First-principles data

non-crystalline InGaZnO4, O atom (bonded to 2 In and 1 Ga; 3.42 Å from the defect) at an O vacancy holding two H (charge 0; as two H on metals; the missing O was bonded to 1 In and 2 Ga; nearest metals Ga at 2.0 Å, Ga at 2.0 Å, In at 2.4 Å, Zn at 2.9 Å and Zn at 3.0 Å) by r2SCAN (remark: not checked against measurements; a learned potential made the glass; with the core hole its sign may differ) -> O 1s binding energy shift without final-state effects, relative to the O average in the defect-free film -0.38 eV, initial-state O 1s core-level shift (CLS) from the same atom's binding energy in the pristine structure 0.20 eV